Simulation summary

Formula & Symmetry & Theory & Result \\
\hline
SrLa & P4/nmm & mBEEF & density of states within about 0.2 eV of the Fermi energy 1.185 states/eV per atom \\
NaLaTe2 & R-3m & DFT-PBEsol & volume 33.5 Å³ per atom \\